Formula	Case	Functional	d_Si–O (newly formed bond, final state) [Å]
low-cristobalite SiO2(101) carrying 4.9 single (Q³) SiOH groups per 100 Å²	reaction OH* + phenol → OPh* + H2O (surface group's replacement), 1.63 nm² surface cell	r2SCAN+rVV10	1.63